Calculations on MoI3 on the Mo/Si-terminated (110) surface of tetragonal MoSi2 with optB88-vdW//rev-vdW-DF2 (remark: the same calculation in rev-vdW-DF2 missed its lab check on binding energies) yield a harmonic free energy of adsorption at 10 Pa (200 °C) of -4.16 eV, a harmonic free energy of adsorption at 10 Pa (300 °C) of -3.86 eV and a harmonic free energy of adsorption at 10 Pa (400 °C) of -3.56 eV.